First-principles data

With DFT-r2SCAN, we obtain for Nb substituting for Pd in A15 V3Pd in Pm-3n (1 in 8) a lattice constant a of 4.796 Å, a mean distance from the doped site to its 12 nearest neighbours of 2.697 Å and a change in volume per atom of 0.926 %.
With PBE0, we obtain for rhombohedral BaSb2Ga2O7 in R32 a theoretical band gap of 5.12 eV.
Calculations on the (010) face of orthorhombic intermetallic Mg2NiGa3 in Cmcm (8.5 Å film) with DFT-HSE06 yield a work function of 3.90 eV.
Calculations on orthorhombic Ba2Sr2PBr5 in Immm with DFT-HSE06 (remark: doubtful: the cell and its end members may not have kept one structure) yield an energy of mixing from Sr4PBr5 and Ba4PBr5 in the C2/m structure of -8.061 meV/atom.
Calculations on rhombohedral magnesium vanadium oxide (Mg3V2O8) in R-3m with DFT-HSE06 yield a density of 3.475 g/cm³, a mean distance to the nearest neighbour of 1.765 Å, a lattice constant a of 5.571 Å, a lattice constant c of 16.15 Å and a mean distance from Mg to its 6 nearest neighbours of 2.253 Å. In the lab, Mg3V2O8 (orthorhombic, Cmce) shows a density of 3.473 g/cm³ (calculated from X-ray cell).
With mBEEF, we obtain for a Mo dopant on a Zn site in stannite-type Cu2ZnSnS4 (1 in 5) (remark: doubtful: the moment doesn't fit the electron count, so bands are partly filled on this k-mesh) a net spin moment of the cell of 1.111 μB and a largest spin moment on one atom of 0.878 μB.
Calculations on a Lu dopant on a Zr site (next to 4 Hf, 4 Zn and 4 Zr) in tetragonal intermetallic HfZr4Zn3 in P4/mmm (1 in 16) with DFT-PBEsol yield a lattice constant a of 3.161 Å, a lattice constant c of 15.24 Å, a mean distance from the doped site to its 12 nearest neighbours of 3.093 Å and a change in volume per atom of 0.517 %.
Calculations on Co substituting for Fe in Fe3Sn in P63/mmc (1 in 18) with DFT-PBEsol yield a density of states within about 0.4 eV of the Fermi level of 0.829 states/eV per atom, a spin polarisation near the Fermi level of -32.26 %, a net spin moment of the cell of 38.59 μB and a largest spin moment on one atom of 2.257 μB.
With PBEsol+DMFT, we obtain for a (100)-oriented slab of copper bismuth oxide (CuBiO3) (about 10 Å thick (on the ordered crystal's own axes), with P for the outermost Bi) a largest lasting moment of a d shell in the paramagnet of 0.792 μB and a largest instantaneous moment of a d shell of 0.930 μB.
With DFT-PBEsol, we obtain for orthorhombic intermetallic Nb8Fe in Fmmm an elastic Debye temperature of 309.3 K.
With HSE12, we obtain for orthorhombic Cd2HgSeTe2 in Cmc21 a theoretical smallest direct gap of 1.247 eV.
With DFT-r2SCAN, we obtain for the (001) face of monoclinic calcium platinum germanide (CaPtGe) in P21/c (10.5 Å film) a mean distance to the nearest neighbour of 2.583 Å, a distance between the film's outermost nuclei of 9.244 Å and a shortest distance between two atoms of 2.384 Å.
Calculations on a Si dopant on a Sb site in tetragonal AgCu2SbSe4 in I-42m (1 in 4) with DFT-PBEsol yield a density of states within about 0.4 eV of the Fermi level of 0.357 states/eV per atom.
With DFT-PBEsol, we obtain for tetragonal intermetallic Ti3FeCo2 in P4/mmm a theoretical band gap of 0.00 eV.
With DFT-PBEsol, we obtain for a neutral Pt-on-Ti antisite in Ti2PtPd in Cmmm (32-atom cell, from the pure elements) a formation energy of -0.23 eV.
Calculations on P substituting for O in CaCoC2O6 in R-3 (1 in 24) with DFT-r2SCAN yield a net spin moment of the cell of 11 μB and a largest spin moment on one atom of 2.677 μB.
Calculations on the (010) face of orthorhombic sodium oxide (NaO) in Immm (4.8 Å film) with HISS yield an ionization energy of 5.20 eV.
Calculations on trigonal intermetallic Co2NiCu3 in P3m1 with PET-OMat-S (machine-learned potential) yield a shear modulus (Hill average) of 68.25 GPa, a Young's modulus (Hill average) of 180.6 GPa, an elastic constant C11 of 282.1 GPa, an elastic constant C12 of 145.7 GPa, an elastic constant C13 of 93.18 GPa and an elastic constant C33 of 301.3 GPa.
With HSE06+SOC, we obtain for Mo substituting for Sn in chalcopyrite ZnSnP2 in I-42d (1 in 10) (remark: doubtful: a hybrid seldom loses a moment, so this one has probably kept a false state from its start) a theoretical widest gap near the Fermi level of 0.915 eV, a theoretical gap between filled and empty levels of 0.915 eV, a net spin moment of the cell of 0.000 μB and a largest spin moment on one atom of 0.005 μB. In the lab, undoped ZnSnP2 (I-42d) shows a band gap of 1.45 eV (298 K).
Calculations on a neutral Zn antisite on the Ga site in rhombohedral intermetallic SrCa2Zn2Ga2 in R-3m (28-atom cell, from the pure elements) with vdW-DF3-opt2 (remark: doubtful: it includes the strain energy of another functional's geometry) yield a formation energy of 0.54 eV.
With DFT-PBEsol, we obtain for Ru substituting for Co in B2 CoAl in Pm-3m (1 in 16) a density of states within about 0.4 eV of the Fermi level of 0.418 states/eV per atom.
Calculations on a Bi dopant on a Sb site in double perovskite Ba2YSbO6 (1 in 4) with DFT-HSE06 (remark: doubtful: it includes the strain energy of another functional's geometry) yield a substitution energy of 3.03 eV.
Calculations on a neutral vacant Rh site (site 4 of 4) in tetragonal intermetallic Ta2MoRh9 in P4/mmm (48-atom cell, from the pure elements) with DFT-r2SCAN yield a formation energy of 2.76 eV.
Calculations on Sc substituting for Ti (site 2 of 2) in Ti4SnC2P in P-6m2 (1 in 16) with DFT-PBEsol yield a substitution energy of 0.33 eV.